{"formula": "bixbyite Y2O3", "case": "oxygen vacancy next to an oxygen vacancy, charge -1, spin 1/2, about C2 symmetry, nucleus: Y with 6 O at 2.24 to 2.38 Å, 3.95 Å from the atom with the most spin, mean of 2 alike", "xc": "HSE06", "remark": "hardly checked against measurements for such a metal; the orbital term is left out, and may be large; the isotropic part lacks core polarization", "isotropic ⁸⁹Y hyperfine coupling a [MHz]": -3.25, "axial ⁸⁹Y hyperfine coupling b (A∥ = a + 2b) [MHz]": -1.10}